Calculated properties

Task: estimate the DFT-r2SCAN result for the (130) surface of ScNiZn (Cmcm) (no spin).
Answer: electron work function 3.8 eV

Q: What does DFT-r2SCAN give for the (310) facet of W₃Ge (Pm-3n, cubic)?
A: The electron work function is 4.5 eV.

Task: estimate the r²SCAN+rVV10 result for the (0001) facet of TiSiTe (P-3m1, trigonal).
Answer: electron work function 5.3 eV

Task: estimate the DFT-PBEsol result for the (01-18) facet of NaSc₃S₄ (R-3m, rhombohedral).
Answer: electron work function 3.1 eV

Q: What does r²SCAN+rVV10 give for the (110) facet of rutile niobium(IV) oxide?
A: The electron work function is 4.0 eV.

Q: What does DFT-PBEsol give for the (01-18) facet of Y₄GaS₃ (R-3m, rhombohedral)?
A: The electron work function is 3.1 eV.

Q: What does DFT-r2SCAN give for the (221) facet of B2 IrAl (Pm-3m, cubic)?
A: The electron work function is 4.8 eV.

Task: estimate the DFT-r2SCAN result for the (101) facet of IrAlSi (Cmce, orthorhombic).
Answer: electron work function 4.6 eV

Task: estimate the r²SCAN+rVV10 result for the (10-14) facet of Zr₂N (R-3m, rhombohedral).
Answer: electron work function 3.5 eV

Q: What does DFT-PBEsol give for the (01-11) facet of CuPdTe₂ (P-3m1, trigonal)?
A: The electron work function is 4.8 eV.

Q: What does DFT-r2SCAN give for the (101) facet of iron tetraboride (Pnnm, orthorhombic)?
A: The electron work function is 4.8 eV.

Task: estimate the DFT-r2SCAN result for the (10-15) facet of MoTc₂C₂ (P6₃/mmc, hexagonal).
Answer: electron work function 4.5 eV

Task: estimate the DFT-r2SCAN result for the (100) facet of FeSi₃ (P2₁/m, monoclinic) (no spin).
Answer: electron work function 4.8 eV

Task: estimate the DFT-r2SCAN result for the (103) facet of Fe₂Rh (I4/mmm, tetragonal).
Answer: electron work function 4.7 eV

Q: What does r²SCAN+rVV10 give for the (100) facet of Bi₂Nb₃Te₅ (I-43m, cubic)?
A: The electron work function is 4.6 eV.

Q: What does DFT-r2SCAN give for the (104) facet of Sc₂ZrNb₂Sn₂H₈ (P4/mmm, tetragonal)?
A: The electron work function is 4.0 eV.